Simulation summary

formula & symmetry & case & theory & remark & result \\
\hline
Ca4Mg2As2BiSb & Cm & +0.5% uniaxial strain along [001] & r2SCAN & - & atomic volume 28.5 Å³/atom \\
Cs4Cu2PBi & Amm2 & - & MACE-MPA-0 (machine-learned potential) & - & B0 15 GPa \\
Hf3TiC2S2 & P-3m1 & +2.4% biaxial strain in the (0001) plane & r2SCAN & - & unit cell dimension a 3.417 Å; c 23.29 Å; crystallographic density Dx 9.470 g/cc; mean nearest-neighbour (NN) spacing 2.371 Å; shortest Ti–neighbor distance in the first coordination shell 2.231 Å; largest Ti–ligand distance in the first coordination shell 2.231 Å \\
ZnPtF6 & P-31c & - & r2SCAN & - & electron effective mass 1.56 m₀ \\
C7H6FN3O4S2 & P1 & +2.4% biaxial strain in the (001) plane, other dimensions held & optB88-vdW & doubtful & hole eff. mass (directional harmonic avg.) 5.311 m₀ \\
KNp2S6 & Immm & - & r²SCAN-L & doubtful: it includes the strain energy of another functional's geometry & ΔEf -1.46 eV/atom \\
HgMg5Se4Te2 & P3m1 & - & HSE06 & - & ΔEf -1.10 eV/atom \\
Ta3Ir2PdGaAl2 & Amm2 & - & r2SCAN & - & crystallographic density Dx 13.67 g/cc; mean nearest-neighbour (NN) spacing 2.663 Å; unit cell dimension a 2.910 Å; unit cell dimension b 12.92 Å; c 7.479 Å; ⟨dNN⟩ (Ta site, 13-fold coordination) 2.862 Å \\
Ni2SnBi & P3m1 & - & r2SCAN & - & ΔEf -0.10 eV/atom \\
BaSrCuAsO & P-1 & - & PBEsol & - & B0 58 GPa \\
VMo5N3 & P3m1 & - & PBEsol & - & ΔEf -0.47 eV/atom \\
YCuGa & C2/m & - & PBEsol+SOC & - & density of states within about 0.2 eV of the Fermi energy 0.532 states/eV per atom \\